Calculated properties

hydroxylated α-Al2O3(0001), with 15.3 bridging OH per nm², then modified (OH replaced by Br: 0.7 per nm²), recoil ejection of Br from the surface, 1.37 nm² slab at 0 K, outermost Br with 1 bond to substrate Al, launched at 5.596 eV along the outward normal, single run
functional: r²SCAN molecular dynamics
kinetic energy of the Br along the normal (at 14.8 fs): 5.41 eV
kinetic energy of the Br along the normal (at 28.3 fs): 5.05 eV
kinetic energy of the Br along the normal (at 43.3 fs): 4.59 eV
kinetic energy of the Br along the normal (at 58.3 fs): 4.15 eV
kinetic energy of the Br along the normal (at 74.8 fs): 3.73 eV